DFT results

Mg2CdHgTe4 [Amm2], neutral lithium interstitial, 32-atom supercell, referenced to the pure elements / SevenNet-0 (machine-learned potential) / ΔEf: -0.90 eV
Sc2Mn3Al [R-3m], neutral manganese-site vacancy, 24-atom supercell, referenced to the pure elements / HSE06 hybrid DFT (remark: doubtful: it includes the strain energy of another functional's geometry) / ΔEf: 0.48 eV
Sn4Ge10SiC [P1] / r2SCAN meta-GGA / D_calc: 5.421 g/cm^3 / average distance from each atom to its closest neighbor: 2.356 Å / a: 6.990 Å / lattice constant b: 8.145 Å / unit-cell edge length c: 8.167 Å / average distance between Si and its 4 nearest neighbours: 2.468 Å
SrCuO6I [P312] / DFT (PBEsol) / Voigt–Reuss–Hill shear modulus: 43.85 GPa / aggregate Young's modulus Y (VRH): 113.8 GPa / elastic stiffness coefficient c11: 188.8 GPa / elastic stiffness coefficient c12: 85.17 GPa / elastic stiffness coefficient c13: 54.81 GPa / elastic stiffness coefficient c33: 114.0 GPa
SrZnGa2 [Cmcm], (001) surface, 10.1 Å film / r²SCAN+SOC / E_vac − EF: 4.03 eV
TaW3Nb [Fmm2] / optB86b-vdW / density of electronic states g(E) within roughly 0.4 eV on either side of the Fermi level: 0.594 states/eV per atom
GaSe, selenium-site sulfur (site 1 of 3) in a sheet, 1 out of 18 / r2SCAN meta-GGA / substitutional energy: -0.14 eV
CsRbPdH2 [Cmcm] / HSE06 hybrid DFT / D_calc: 4.161 g/cm^3 / average distance from each atom to its closest neighbor: 2.249 Å / a: 6.310 Å / lattice constant b: 13.16 Å / unit-cell edge length c: 6.281 Å / average distance between Cs and its 5 nearest neighbours: 3.155 Å